Computed values

Formula  Symmetry  Case  Functional  Curie temperature T_C in the mean-field approximation from the spin-disordered state [K]
MnFeBeB  Pmc21  transition: Curie  PBE disordered spins, mean field  1191